Formula	Case	Theory	Remark	Result
[Ge(H3SiO4)(OH)4]⁻ + H4SiO4 = [Ge(H3SiO4)2(OH)3]⁻ + H2O (aqueous)	ligand, in any protonation state: silicate	LC-ωPBE-D3(BJ)/SMD//B3LYP-D4 with no outer waters	not checked against measurements, and ωB97M-V/SMD's mean absolute error on binding constants is 9.3 log units	log10 of the equilibrium constant at 25 °C 1.4
ligand-exchange reaction [VO(C2H5NO2)(OH)2(H2O)2]⁺ + C2H5NO2 → [VO2(C2H5NO2)2(H2O)]⁺ + 2 H2O in aqueous solution	ligand, in any protonation state: glycinate	PBE0-D3(BJ)/SMD//B3LYP-D4 with 12 explicit outer waters	not checked against measurements, and ωB97M-V/SMD's mean absolute error on binding constants is 2.5 log units	log10 of the equilibrium constant at 25 °C 3.6
the aqueous equilibrium [WO2(C2H3O2)(OH)(H2O)2] + C2H4O2 ⇌ [WO2(C2H4O2)2(OH)2] + H2O	ligand, in any protonation state: acetate	ωB97M-V/SMD//B3LYP-D4 with no outer waters	not checked against measurements, and ωB97M-V/SMD's mean absolute error on binding constants is 9.3 log units	log10 of the equilibrium constant at 25 °C -1.1; standard Gibbs energy of reaction at 25 °C 6.3 kJ/mol
[Hf(OH)2(H2O)6]²⁺ + C6H6O3 = [Hf(C6H5O3)(OH)(H2O)4]²⁺ + 3 H2O (aqueous)	ligand, in any protonation state: maltolate	PBE0-D3(BJ)/SMD//B3LYP-D4 with 12 explicit outer waters	not checked against measurements, and ωB97M-V/SMD's mean absolute error on binding constants is 2.5 log units	log10 of the equilibrium constant at 25 °C 14.0